[optB88-vdW//r²SCAN+rVV10] bare Co(0001), reaction MoCl5 → MoCl4* + Cl* at a full inhibitor layer of aniline (bound by aniline → C6H6N* + ½ H2; 2.0 per nm²), less one molecule per cell,, 1.47 nm² cell (remark: not checked against measurements; an unconfirmed saddle): transition-state level, with the zero of energy at the separated reactants = -4.28 eV